Relaxed structures from a DFT study of Sn on Ga's site next to W on In's site in InGaZnO4 (P2/m)

They can include metastable forms and reference structures, such as a clean host or a free molecule. Learned potentials proposed many of the starting structures, and made any amorphous part.

A periodic cell (Ga23In23O96SnWZn24, charge +2, net moment 2 μB), relaxed in HSE06:
168
Lattice="-6.6269 -7.6318 8.5523 -6.6422 7.5823 -8.6074 -3.3892 -9.5682 -8.6349" pbc="T T T"
O -9.962 -2.002 -14.854
Ga -8.317 -2.968 -14.707
O -13.338 -5.85 -12.845
O -6.707 -5.784 -12.794
O -8.356 -2.944 -12.772
O -10.002 -5.819 -12.699
O -11.64 -2.92 -12.676
O -9.857 0.014 -12.63
O -8.304 2.639 -12.505
In -11.677 -4.861 -11.713
In -8.356 -4.849 -11.673
In -6.682 -1.98 -11.653
In -10.011 -2.019 -11.619
W -8.292 0.923 -11.277
O -11.708 -6.746 -10.666
O -6.706 -3.897 -10.659
O -8.362 -1.054 -10.675
O -8.341 -6.739 -10.541
O -10.016 -3.92 -10.547
O -8.265 0.936 -9.052
Zn -11.683 -6.742 -8.68
Zn -5.056 -6.702 -8.733
Zn -6.681 -3.87 -8.676
Ga -13.37 -9.604 -8.623
Ga -6.713 -9.587 -8.625
Ga -8.36 -6.734 -8.595
Ga -10.02 -3.899 -8.598
Zn -8.341 -1.037 -8.648
Ga -5.029 -1.004 -8.604
Ga -6.667 1.858 -8.623
O -13.405 -7.729 -8.465
O -6.737 -7.704 -8.386
O -8.398 -4.856 -8.402
O -10.059 -2.012 -8.435
O -6.708 3.732 -8.401
O -9.97 -7.649 -8.304
O -11.633 -4.808 -8.273
O -6.626 -1.929 -8.293
O -4.964 -4.792 -8.243
O -6.824 1.767 -6.566
O -14.91 -6.705 -6.466
O -8.396 -6.741 -6.45
O -10.03 -3.882 -6.465
O -11.683 -1.043 -6.468
O -13.39 -9.589 -6.426
O -9.948 -9.559 -6.37
O -6.733 -9.608 -6.446
O -3.372 -3.886 -6.361
O -5.055 -1.005 -6.435
O -8.275 -0.883 -6.44
O -9.85 1.84 -6.444
O -8.339 4.668 -6.435
O -11.609 -6.711 -6.31
O -13.263 -3.841 -6.297
O -6.624 -3.788 -6.328
O -4.932 4.735 -6.295
Ga -8.336 -10.536 -6.166
Ga -9.986 -7.678 -6.16
O -5.013 -6.64 -6.246
Ga -11.634 -4.808 -6.162
Zn -5.073 -10.571 -6.051
Zn -11.669 -10.543 -6.098
Sn -3.31 -7.619 -6.064
Zn -8.331 -4.803 -6.058
Ga -5.014 -4.73 -6.104
Zn -9.981 -1.953 -6.065
Ga -6.658 -1.908 -6.141
Zn -3.347 -1.925 -6.053
Zn -5.023 0.927 -6.062
Zn -6.647 3.736 -6.054
Zn -13.277 -7.685 -5.955
Zn -6.734 -7.685 -6.044
Ga -8.324 0.906 -5.915
O -8.347 -10.53 -4.221
O -9.991 -7.687 -4.217
O -11.615 -4.802 -4.228
O -5.022 -4.785 -4.169
O -13.297 -1.948 -4.224
O -6.695 -1.905 -4.202
O -9.998 -13.377 -4.132
O -11.648 -10.514 -4.113
O -6.64 -7.654 -4.064
O -8.296 -4.794 -4.077
O -9.92 -1.918 -4.088
O -3.316 -1.914 -4.06
O -11.568 0.927 -4.103
O -8.31 0.912 -4.083
O -5.003 0.954 -4.07
O -13.438 -7.581 -3.95
In -11.669 -12.449 -3.131
In -8.354 -12.435 -3.137
In -9.995 -9.586 -3.094
In -6.686 -9.578 -3.075
In -11.609 -6.718 -3.13
In -8.326 -6.712 -3.072
In -13.268 -3.837 -3.138
In -9.967 -3.849 -3.088
In -6.67 -3.83 -3.073
In -3.355 -3.814 -3.061
In -11.616 -0.994 -3.113
In -5 -0.969 -3.075
In -3.325 1.881 -3.067
In -5.045 -6.684 -3.019
In -8.311 -1.005 -2.983
In -1.678 -0.957 -3.049
In -9.974 1.867 -2.996
In -6.623 1.881 -2.968
O -11.682 -14.375 -2.132
O -6.709 -11.512 -2.108
O -8.355 -8.636 -2.082
O -9.995 -5.769 -2.093
O -3.393 -5.731 -2.069
O -11.639 -2.896 -2.098
O -5.031 -2.88 -2.07
O -8.389 -14.336 -1.992
O -10.008 -11.495 -1.993
O -11.647 -8.625 -1.992
O -5.012 -8.608 -1.952
O -13.223 -5.727 -2.048
O -6.654 -0.05 -2.023
O -6.675 -5.736 -1.938
O -8.311 -2.902 -1.932
O -1.668 -2.866 -1.945
O -9.983 -0.049 -1.928
O -3.326 -0.008 -1.933
Ga -8.333 -14.314 -0.083
Ga -10.003 -11.498 -0.061
Zn -6.688 -11.48 -0.123
Zn -8.333 -8.623 -0.096
Zn -9.979 -5.758 -0.112
Zn -11.619 -2.899 -0.115
Zn -4.995 -2.873 -0.086
Ga -5.029 -8.62 -0.005
Ga -6.684 -5.75 0.002
Zn -3.37 -5.725 -0.044
Ga -8.327 -2.901 0.014
Ga -1.677 -2.876 -0.005
Zn -6.635 -0.03 -0.036
O -8.401 -12.459 0.155
O -10.055 -9.627 0.176
O -11.699 -6.751 0.154
O -5.07 -6.733 0.184
O -6.708 -3.866 0.21
O -8.377 -1.011 0.214
O -1.704 -0.989 0.225
O -9.943 -15.255 0.337
O -6.623 -9.554 0.293
O -8.28 -6.681 0.295
O -9.927 -3.825 0.294
O -3.281 -3.79 0.308
O -11.578 -0.96 0.347
O -4.916 -0.943 0.33
O -6.693 -5.773 2.149
O -8.258 -8.575 2.232
O -9.925 -5.729 2.246
O -8.351 -2.911 2.151
O -4.903 -2.851 2.277
Ga -6.648 -9.538 2.433
Ga -8.303 -6.695 2.428
Ga -9.939 -3.853 2.448
Zn -4.988 -6.692 2.523
Zn -6.633 -3.828 2.516
Ga -3.298 -3.828 2.455
Zn -8.299 -12.377 2.639
O -8.306 -6.698 4.375
In -6.638 -5.732 5.459
O -6.648 -7.628 6.5
Zn -6.623 -7.653 8.455

A periodic cell (Ga23In23O96SnWZn24, charge +3, net moment 1 μB), relaxed in HSE06:
168
Lattice="-6.6269 -7.6318 8.5523 -6.6422 7.5823 -8.6074 -3.3892 -9.5682 -8.6349" pbc="T T T"
O -9.97 -2.012 -14.867
Ga -8.321 -2.962 -14.71
O -13.336 -5.854 -12.845
O -6.712 -5.779 -12.792
O -8.365 -2.92 -12.758
O -10.002 -5.814 -12.687
O -11.65 -2.928 -12.687
O -9.889 -0.006 -12.648
O -8.302 2.556 -12.488
In -11.679 -4.858 -11.711
In -8.358 -4.844 -11.664
In -6.678 -1.986 -11.68
In -10.025 -2.009 -11.646
W -8.22 0.964 -11.192
O -11.709 -6.74 -10.663
O -6.708 -3.879 -10.665
O -8.347 -0.949 -10.713
O -10.015 -3.895 -10.55
O -8.343 -6.732 -10.534
O -8.244 0.947 -9.034
Zn -11.689 -6.738 -8.684
Zn -5.062 -6.697 -8.732
Zn -6.68 -3.867 -8.679
Ga -13.37 -9.6 -8.626
Ga -6.712 -9.59 -8.625
Ga -8.362 -6.729 -8.59
Ga -10.021 -3.895 -8.601
Zn -8.346 -1.042 -8.618
Ga -5.035 -1 -8.617
Ga -8.317 4.696 -8.63
O -13.408 -7.725 -8.453
O -10.047 -2.004 -8.452
Ga -6.651 1.867 -8.528
O -6.741 -7.705 -8.389
O -8.4 -4.846 -8.402
O -6.701 3.733 -8.406
O -9.979 -7.641 -8.297
O -11.638 -4.802 -8.266
O -6.635 -1.919 -8.323
O -4.959 -4.78 -8.242
O -6.729 -9.612 -6.463
O -14.927 -6.709 -6.473
O -8.399 -6.734 -6.456
O -10.039 -3.877 -6.456
O -11.677 -1.039 -6.483
O -6.817 1.77 -6.54
O -13.393 -9.581 -6.4
O -9.945 -9.561 -6.379
O -5.062 -1.004 -6.446
O -8.271 -0.882 -6.438
O -9.843 1.835 -6.448
O -8.341 4.657 -6.449
O -11.618 -6.71 -6.282
O -5.024 -6.634 -6.257
O -3.372 -3.879 -6.325
O -13.269 -3.841 -6.264
O -6.621 -3.781 -6.325
O -4.932 4.742 -6.285
Ga -8.333 -10.542 -6.18
Ga -9.986 -7.679 -6.175
Ga -11.64 -4.808 -6.167
Zn -5.077 -10.582 -6.061
Zn -11.667 -10.544 -6.113
Zn -6.74 -7.688 -6.058
Sn -3.328 -7.627 -6.074
Zn -8.333 -4.798 -6.056
Ga -5.013 -4.729 -6.11
Ga -6.655 -1.907 -6.121
Zn -3.349 -1.918 -6.061
Zn -13.294 -7.675 -5.98
Zn -9.985 -1.952 -6.05
Zn -5.003 0.917 -6.036
Zn -6.646 3.756 -6.031
Ga -8.325 0.903 -5.893
O -8.346 -10.536 -4.235
O -9.985 -7.692 -4.229
O -11.64 -4.817 -4.211
O -5.009 -4.802 -4.159
O -13.295 -1.931 -4.238
O -6.69 -1.906 -4.19
O -9.998 -13.38 -4.14
O -11.647 -10.509 -4.124
O -6.648 -7.663 -4.076
O -8.297 -4.793 -4.072
O -9.92 -1.918 -4.079
O -3.313 -1.905 -4.065
O -11.565 0.93 -4.098
O -8.309 0.911 -4.069
O -5.002 0.954 -4.058
O -13.508 -7.54 -3.931
In -8.355 -12.438 -3.15
In -11.586 -6.724 -3.165
In -13.263 -3.812 -3.182
In -11.671 -12.449 -3.142
In -9.989 -9.589 -3.11
In -6.692 -9.583 -3.089
In -8.319 -6.714 -3.073
In -9.962 -3.847 -3.076
In -6.667 -3.834 -3.066
In -3.357 -3.807 -3.098
In -11.613 -0.987 -3.107
In -4.997 -0.967 -3.058
In -1.677 -0.947 -3.052
In -3.324 1.886 -3.06
In -5.042 -6.702 -3.047
In -8.308 -1.005 -2.97
In -9.975 1.871 -2.987
In -6.621 1.883 -2.955
O -11.683 -14.367 -2.131
O -6.715 -11.512 -2.114
O -8.358 -8.639 -2.088
O -10.004 -5.774 -2.099
O -3.293 -5.77 -2.109
O -11.65 -2.904 -2.105
O -5.014 -2.895 -2.075
O -8.39 -14.331 -1.988
O -10.01 -11.493 -2.009
O -11.665 -8.601 -2.023
O -5.007 -8.607 -1.96
O -13.269 -5.752 -2.006
O -1.654 -2.896 -1.981
O -6.652 -0.049 -2.013
O -6.651 -5.745 -1.949
O -8.31 -2.903 -1.925
O -9.983 -0.047 -1.925
O -3.322 -0.009 -1.934
Ga -8.341 -14.313 -0.081
Ga -10.007 -11.492 -0.087
Zn -6.692 -11.48 -0.139
Zn -8.334 -8.622 -0.101
Zn -9.972 -5.754 -0.112
Zn -11.614 -2.892 -0.118
Zn -4.992 -2.878 -0.087
Ga -5.026 -8.62 -0.012
Ga -6.678 -5.751 -0.004
Zn -3.375 -5.732 -0.018
Ga -8.327 -2.902 0.022
Zn -6.636 -0.029 -0.029
O -11.695 -6.749 0.147
O -8.408 -12.451 0.168
O -10.066 -9.626 0.161
O -5.055 -6.731 0.157
O -6.706 -3.869 0.202
O -8.382 -1.008 0.223
O -1.705 -1.007 0.202
O -9.951 -15.258 0.332
O -6.62 -9.558 0.293
O -8.275 -6.678 0.28
O -9.931 -3.823 0.292
O -3.273 -3.808 0.273
O -11.572 -0.958 0.349
O -4.916 -0.949 0.322
O -6.684 -5.781 2.134
O -8.349 -2.916 2.148
O -8.261 -8.571 2.218
O -9.922 -5.728 2.241
O -4.894 -2.861 2.261
Ga -6.649 -9.531 2.417
Ga -8.299 -6.692 2.426
Zn -4.987 -6.694 2.535
Ga -9.94 -3.852 2.45
Zn -6.629 -3.834 2.509
Ga -3.295 -3.833 2.463
Zn -8.305 -12.387 2.604
O -8.304 -6.692 4.371
In -6.639 -5.729 5.463
O -6.647 -7.63 6.499
Zn -6.625 -7.658 8.456

A periodic cell (Ga23In23O96SnWZn24, charge +2, net moment 2 μB), relaxed in HSE06:
168
Lattice="-6.6269 -7.6318 8.5523 -6.6422 7.5823 -8.6074 -3.3892 -9.5682 -8.6349" pbc="T T T"
O -9.962 -2.001 -14.856
Ga -8.317 -2.967 -14.709
O -13.338 -5.849 -12.847
O -6.706 -5.783 -12.796
O -8.356 -2.943 -12.774
O -10.001 -5.819 -12.701
O -11.639 -2.919 -12.678
O -9.856 0.015 -12.632
O -8.303 2.64 -12.506
In -11.676 -4.861 -11.716
In -8.355 -4.848 -11.675
In -6.681 -1.98 -11.654
In -10.01 -2.018 -11.621
W -8.291 0.923 -11.279
O -11.707 -6.745 -10.668
O -6.706 -3.896 -10.661
O -8.361 -1.053 -10.677
O -8.34 -6.738 -10.543
O -10.015 -3.919 -10.549
O -8.264 0.937 -9.054
Zn -11.683 -6.741 -8.682
Zn -5.055 -6.701 -8.735
Zn -6.68 -3.87 -8.678
Ga -13.37 -9.603 -8.625
Ga -6.713 -9.586 -8.627
Ga -8.359 -6.733 -8.598
Ga -10.019 -3.898 -8.601
Zn -8.341 -1.037 -8.65
Ga -5.028 -1.004 -8.606
Ga -6.667 1.859 -8.625
O -13.405 -7.728 -8.467
O -6.736 -7.704 -8.388
O -8.397 -4.855 -8.405
O -10.058 -2.011 -8.436
O -6.707 3.733 -8.403
O -9.97 -7.648 -8.307
O -11.633 -4.807 -8.275
O -6.625 -1.928 -8.295
O -4.963 -4.791 -8.245
O -6.823 1.768 -6.568
O -14.909 -6.704 -6.468
O -8.396 -6.741 -6.452
O -10.03 -3.881 -6.467
O -11.682 -1.042 -6.47
O -13.389 -9.588 -6.429
O -9.948 -9.558 -6.372
O -6.732 -9.607 -6.448
O -3.371 -3.885 -6.363
O -5.054 -1.004 -6.437
O -8.275 -0.882 -6.442
O -9.849 1.841 -6.446
O -8.338 4.669 -6.437
O -11.609 -6.71 -6.312
O -13.262 -3.841 -6.3
O -6.623 -3.788 -6.33
O -4.931 4.736 -6.297
Ga -8.335 -10.535 -6.168
Ga -9.986 -7.677 -6.162
O -5.012 -6.639 -6.248
Ga -11.633 -4.808 -6.164
Zn -5.072 -10.57 -6.052
Zn -11.669 -10.542 -6.1
Sn -3.309 -7.618 -6.066
Zn -8.331 -4.802 -6.06
Ga -5.013 -4.729 -6.106
Zn -9.98 -1.952 -6.067
Ga -6.657 -1.907 -6.143
Zn -3.346 -1.925 -6.054
Zn -5.022 0.927 -6.064
Zn -6.646 3.737 -6.056
Zn -13.277 -7.684 -5.957
Zn -6.733 -7.685 -6.046
Ga -8.323 0.907 -5.917
O -8.346 -10.529 -4.223
O -9.991 -7.686 -4.219
O -11.615 -4.802 -4.23
O -5.021 -4.785 -4.171
O -13.296 -1.948 -4.226
O -6.694 -1.905 -4.204
O -9.997 -13.376 -4.134
O -11.648 -10.513 -4.115
O -6.639 -7.653 -4.066
O -8.295 -4.793 -4.079
O -9.919 -1.917 -4.09
O -3.316 -1.913 -4.062
O -11.568 0.928 -4.105
O -8.309 0.913 -4.085
O -5.002 0.954 -4.072
O -13.437 -7.581 -3.951
In -11.668 -12.448 -3.133
In -8.353 -12.434 -3.139
In -9.994 -9.585 -3.096
In -6.685 -9.577 -3.077
In -11.608 -6.717 -3.132
In -8.325 -6.711 -3.074
In -13.267 -3.836 -3.14
In -9.967 -3.849 -3.09
In -6.669 -3.83 -3.075
In -3.355 -3.813 -3.063
In -11.615 -0.993 -3.115
In -4.999 -0.968 -3.077
In -1.677 -0.957 -3.051
In -3.324 1.882 -3.069
In -5.045 -6.684 -3.021
In -8.31 -1.004 -2.985
In -9.974 1.868 -2.998
In -6.622 1.881 -2.97
O -11.681 -14.374 -2.134
O -6.709 -11.511 -2.11
O -8.354 -8.636 -2.084
O -9.994 -5.769 -2.095
O -3.393 -5.73 -2.071
O -11.638 -2.895 -2.1
O -5.03 -2.879 -2.071
O -8.388 -14.336 -1.994
O -10.007 -11.495 -1.996
O -11.646 -8.624 -1.994
O -5.011 -8.607 -1.954
O -13.222 -5.727 -2.05
O -6.653 -0.049 -2.025
O -6.675 -5.736 -1.94
O -8.311 -2.901 -1.934
O -1.668 -2.865 -1.947
O -9.983 -0.048 -1.93
O -3.325 -0.007 -1.935
Ga -8.332 -14.313 -0.085
Ga -10.002 -11.497 -0.063
Zn -6.687 -11.479 -0.125
Zn -8.332 -8.622 -0.098
Zn -9.978 -5.757 -0.114
Zn -11.618 -2.898 -0.116
Zn -4.995 -2.872 -0.088
Ga -5.028 -8.619 -0.007
Ga -6.683 -5.75 0
Zn -3.369 -5.724 -0.046
Ga -8.326 -2.9 0.012
Ga -1.677 -2.875 -0.006
Zn -6.634 -0.029 -0.038
O -8.401 -12.458 0.153
O -10.054 -9.627 0.174
O -11.698 -6.75 0.152
O -5.069 -6.732 0.183
O -6.707 -3.866 0.208
O -8.376 -1.01 0.211
O -1.703 -0.988 0.223
O -9.942 -15.254 0.335
O -6.623 -9.553 0.291
O -8.279 -6.68 0.293
O -9.926 -3.824 0.292
O -3.281 -3.789 0.306
O -11.577 -0.959 0.345
O -4.915 -0.942 0.328
O -6.692 -5.772 2.147
O -8.351 -2.91 2.149
O -8.257 -8.574 2.229
O -9.924 -5.728 2.244
O -4.902 -2.85 2.275
Ga -6.647 -9.537 2.431
Ga -8.302 -6.694 2.426
Ga -9.939 -3.852 2.446
Zn -4.987 -6.691 2.521
Zn -6.633 -3.827 2.514
Ga -3.297 -3.827 2.452
Zn -8.299 -12.376 2.637
O -8.306 -6.698 4.372
In -6.637 -5.731 5.456
O -6.647 -7.627 6.498
Zn -6.622 -7.652 8.452
